Simulation summary

Formula	Space group	Case	observed	Method	Remark	Result
Cu2SiS3	Imm2, orthorhombic	-	Cu2SiS3 (high-temperature modification): thermal conductivity = 2.3 W/(m K) (sample with excess S)	GGA-PBEsol	-	lowest optical phonon at the zone centre (negative if imaginary) 70.76 cm⁻¹; mean lattice thermal conductivity at 300 K 7.723 W/(m K); mean lattice thermal conductivity at 300 K with a single isotope of each element 7.790 W/(m K)
ZrV3C4	Pmm2, orthorhombic	-	-	PET-OMat-S (machine-learned potential)	doubtful: it relaxed to a cell whose proportions differ from the given one's by over 8%	lowest optical phonon at the zone centre (negative if imaginary) 144.1 cm⁻¹
MgScPtAu	F-43m	-	-	optPBE-vdW	-	lowest optical phonon at the zone centre (negative if imaginary) 67.16 cm⁻¹
Sr2ScNbO6	R-3, rhombohedral	-	-	HSE	-	lowest optical phonon at the zone centre (negative if imaginary) -25.68 cm⁻¹
K2CdBr2Cl2	C2/m, monoclinic	-	-	PET-OMAD-S (machine-learned potential)	-	lowest optical phonon at the zone centre (negative if imaginary) 49.17 cm⁻¹
Cd3Zn2Se2Te3	R3m, rhombohedral	under biaxial strain of -1.5% in the (0001) plane	-	HSE	-	lowest optical phonon at the zone centre (negative if imaginary) 24.77 cm⁻¹
Pb2MgSn2S5	R-3m, rhombohedral	at the lattice parameters of Pb2CdSn2S5	-	r²SCAN	-	lowest optical phonon at the zone centre (negative if imaginary) -32.93 cm⁻¹
Al3Ga2As5	R3m, rhombohedral	-	-	GFN1-xTB (tight binding)	-	lowest optical phonon at the zone centre (negative if imaginary) 34.87 cm⁻¹
TiW2NbSi4	Pmm2, orthorhombic	-	-	GGA-PBEsol	-	lowest optical phonon at the zone centre (negative if imaginary) 58.91 cm⁻¹; electron-phonon coupling constant λ 0.605; electrons' mean free path at 300 K 4.639 nm
Ta2W4Nb	R-3m, rhombohedral	-	-	HSE12s	-	lowest optical phonon at the zone centre (negative if imaginary) 134.0 cm⁻¹
In2PbI4	C2/m	-	-	MACE-MPA-0 (machine-learned potential)	-	lowest optical phonon at the zone centre (negative if imaginary) 25.61 cm⁻¹
Zr5AlC2	P-6m2, hexagonal	-	-	GGA-PBEsol	-	lowest optical phonon at the zone centre (negative if imaginary) 46.54 cm⁻¹; resistivity from phonons at 300 K (in the basal plane) 30.31 μΩ cm; resistivity from phonons at 300 K (along c) 233.1 μΩ cm; electron-phonon coupling constant λ 0.425; electrons' mean free path at 300 K 7.008 nm
NiGe	P4/nmm	-1.5% biaxial strain in the (110) plane	-	HISS	-	lowest optical phonon at the zone centre (negative if imaginary) 124.5 cm⁻¹
ZrPtPd2	P4/mmm, tetragonal	-	-	HSEsol+SOC	-	lowest optical phonon at the zone centre (negative if imaginary) 132.9 cm⁻¹
SrZn2Al2	P4/mmm, tetragonal	-	-	GGA-PBEsol	-	lowest optical phonon at the zone centre (negative if imaginary) 132.4 cm⁻¹; resistivity from phonons at 300 K (in the basal plane) 10.05 μΩ cm; resistivity from phonons at 300 K (along c) 14.74 μΩ cm; electron-phonon coupling constant λ 0.314; electrons' mean free path at 300 K 12.78 nm
Hf2ZrCuN	P4/mmm	-	-	GGA-PBEsol	-	lowest optical phonon at the zone centre (negative if imaginary) 86.76 cm⁻¹